| Crystal | Symmetry | Case | Method | Remark | Binding-energy shift of the Hf 4f photoemission peak from its position in the defect-free material [eV] | Initial-state Hf 4f binding-energy shift with respect to the pristine crystal [eV] | Final-state contribution to the Hf 4f core-level shift relative to the perfect crystal [eV] |
|---|---|---|---|---|---|---|---|
| monoclinic hafnium oxide | P2₁/c | Oᵢ-Zr_{Hf} pair, charge 0, on the O site with 3 Hf at 2.04 to 2.14 Å, atom: Hf with 8 O at 2.05 to 2.43 Å, 2.4 Å from the defect | r2SCAN ΔSCF | such values missed their lab check, which had only other elements; the frozen core may make Hf's shifts 10 to 20% too large | 0.23 | 0.27 | -0.04 |